Computed values

| Compound | System | Theory | Remark | Thermochemical onset at 0 K [eV] |
|---|---|---|---|---|
| gas-phase dissociative electron attachment e⁻ + Y(NH2)(OiPr)2 → Y(NH2)(OiPr)⁻ + OiPr | - | PBE0-D3(BJ)//ωB97X-D3(BJ) | not checked against measurements | 3.98 |
| the gas-phase dissociative ionization e⁻ + Hf(NHtBu)(OMe)3 → Hf(OMe)3⁺ + NHtBu + 2 e⁻ | - | PBE0-D3(BJ)//ωB97X-D3(BJ) | not checked against measurements | 10.12 |
| gas-phase dissociative electron attachment e⁻ + SeH(OSiMe3) → SeH + OSiMe3⁻ | - | ωB97M-V//ωB97X-D3(BJ) | not checked against measurements | -0.26 |
| gas-phase dissociative electron attachment e⁻ + P(OH)(OiPr)2 → P(OH)(OiPr)⁻ (as loosely held pieces) + OiPr | - | ωB97M-V//ωB97X-D3(BJ) | not checked against measurements; a ground state's spin is unsure | 3.57 |
| gas-phase dissociative ionization e⁻ + Te(NH2)(NEt2) → Te(NH2) + NEt2⁺ (rearranged) + 2 e⁻ | - | ωB97M-V//ωB97X-D3(BJ) | not checked against measurements | 6.87 |
| gas-phase dissociative electron attachment e⁻ + BMe2(OSiMe3) → BMe(OSiMe3)⁻ (rearranged) + CH3 | - | CCSD(T)//ωB97X-D3(BJ) | not checked against measurements | 3.02 |
| gas-phase dissociative ionization e⁻ + WCp2H2 → WCpH2⁺ + Cp + 2 e⁻ | - | CCSD(T)//ωB97X-D3(BJ) | not checked against measurements; some of this molecule's thresholds have a large triples correction | 12.48 |
| gas-phase dissociative ionization e⁻ + Cu(thd)2 → Cu(thd)⁺ + thd + 2 e⁻ | thd: 2,2,6,6-tetramethyl-3,5-heptanedionato | B2GP-PLYP-D3(BJ)//ωB97X-D3(BJ) | not checked against measurements | 11.02 |
| the gas-phase ion-pair formation e⁻ + Sn(NMe2) → Sn⁻ + NMe2⁺ (rearranged) + e⁻ | - | B2GP-PLYP-D3(BJ)//ωB97X-D3(BJ) | not checked against measurements | 7.22 |
| gas-phase dissociative ionization e⁻ + HfCl2(NMe2) → HfCl2 + NMe2⁺ (rearranged) + 2 e⁻ | - | r2SCAN-D4//ωB97X-D3(BJ) | not checked against measurements | 10.15 |
| gas-phase ion-pair formation e⁻ + MnCp(CO)2(PH3) → MnCp(CO)2⁻ + PH3⁺ + e⁻ | - | B2GP-PLYP-D3(BJ)//ωB97X-D3(BJ) | not checked against measurements; the double hybrid and the other functionals disagree; spin-contaminated | 11.50 |
| the gas-phase dissociative electron attachment e⁻ + Zr(NHtBu)(OMe)3 → Zr(OMe)3⁻ + NHtBu | - | PBE0-D3(BJ)//ωB97X-D3(BJ) | not checked against measurements | 3.66 |
| gas-phase negative ion formation via e⁻ + SnCl$_{4}$(PH$_{3}$) → SnCl$_{3}$(PH$_{3}$) + Cl⁻ | - | CCSD(T)//ωB97X-D3(BJ) | not checked against measurements | -0.03 |
| gas-phase dissociative ionization e⁻ + SbCl2(NEt2) → SbCl2 + NEt2⁺ (rearranged) + 2 e⁻ | - | CCSD(T)//ωB97X-D3(BJ) | not checked against measurements | 7.59 |
| gas-phase ion-pair formation e⁻ + Cu(NMe2) → Cu⁻ + NMe2⁺ (rearranged) + e⁻ | - | CCSD(T)//ωB97X-D3(BJ) | not checked against measurements | 6.60 |
| gas-phase dissociative ionization e⁻ + GeCl3(OMe) → GeCl2(OMe) + Cl⁺ + 2 e⁻ | - | CCSD(T)//ωB97X-D3(BJ) | not checked against measurements | 16.85 |
| gas-phase dissociative electron attachment e⁻ + BMe3(thf) → BMe2(thf) + CH3⁻ | thf: tetrahydrofuran | CCSD(T)//ωB97X-D3(BJ) | not checked against measurements | 4.18 |
| gas-phase ion-pair formation e⁻ + ScCl2(NMe2) → ScCl2⁻ + NMe2⁺ (rearranged) + e⁻ | - | ωB97M-V//ωB97X-D3(BJ) | not checked against measurements | 8.01 |
| gas-phase dissociative electron attachment e⁻ + ScCl2(OtBu) → ScCl(OtBu)⁻ + Cl | - | CCSD(T)//ωB97X-D3(BJ) | not checked against measurements; spin-contaminated | 4.19 |
| the gas-phase dissociative ionization e⁻ + Mo(NtBu)(NMe2)2 → Mo(NtBu)(NMe2) + NMe2⁺ (rearranged) + 2 e⁻ | - | r2SCAN-D4//ωB97X-D3(BJ) | not checked against measurements; a ground state's spin is unsure | 8.84 |
| the gas-phase dissociative electron attachment e⁻ + BCl2(hmds) → BCl2 + hmds⁻ | hmds: bis(trimethylsilyl)amido | PBE0-D3(BJ)//ωB97X-D3(BJ) | not checked against measurements | 3.02 |
| gas-phase dissociative ionization e⁻ + ZrCpBr2 → ZrCpBr⁺ + Br + 2 e⁻ | - | CCSD(T)//ωB97X-D3(BJ) | not checked against measurements | 10.89 |
| the gas-phase dissociative ionization e⁻ + Mg(NHMe)(NEtMe) → Mg(NEtMe) + NHMe⁺ (rearranged) + 2 e⁻ | - | ωB97M-V//ωB97X-D3(BJ) | not checked against measurements | 9.20 |
| gas-phase negative ion formation via e⁻ + WCl$_{2}$Br$_{3}$ → WCl$_{2}$Br$_{2}$ + Br⁻ | - | CCSD(T)//ωB97X-D3(BJ) | not checked against measurements; some of this molecule's thresholds have a large triples correction | -1.21 |